| Crystal | Symmetry | Case | Method | Result |
|---|---|---|---|---|
| tetragonal Hf2MoRu | P4/mmm, No. 123 | ruthenium-site manganese, 1 in 8 | DFT-r2SCAN | substitution energy 2.0 eV |
| orthorhombic ZnP2O4H4 | Pmma, No. 51 | neutral zinc-site vacancy, 44-atom cell | optB88-vdW | net spin moment of the cell 1.996 μB; largest spin moment on one atom 0.342 μB |
| Mg3Cd3Zn2Se8 | P-4 | Hg substituting for Cd (site 2 of 2), 1 in 6 | HISS | calculated widest gap near the Fermi level 2.709 eV; calculated gap between filled and empty levels 2.709 eV |
| tetragonal Pt2Pd9Ag | P4/mmm, No. 123 | neutral oxygen in an interstitial position, 24-atom cell | DFT (LDA) | density of states within about 0.4 eV of the Fermi level 1.429 states/eV per atom |